crystal; symmetry; system; functional; remark; result; measured
NbAuAl2; P4/mmm; under biaxial strain of +2% in the (100) plane; hybrid DFT (HSE06); -; calculated energy band gap 0.0 eV; -
tungstic oxide (WO3); P-421m; under biaxial strain of -1.5% in the (100) plane; hybrid DFT (HSE06); -; calculated energy band gap 2.7 eV; unstrained WO3 (P21/c): band gap = 2.8 eV (approximate)
Ti2W7; P-3m1; -; EAM (force field); without LO-TO splitting; highest optical phonon frequency at Γ 290 cm⁻¹; -
CuAgHgI4; I-4; -; DFT (PBEsol); doubtful; "relative permittivity εr (electronic contribution, averaged over directions) 6.836; zero-frequency electronic refractive index (directional average) 2.615"; -